First-principles data

- LuBiO4 in P2/c, No. 13, (001) facet, 8.1 Å thick layer: DFT (r2SCAN) electron affinity 6.3 eV
- CsNaPH in P3m1, No. 156, Mg at the Na position (Mg_Na), 1 in every 9 substituted: r²SCAN+D3(BJ) net spin magnetic moment per cell 1 Bohr magnetons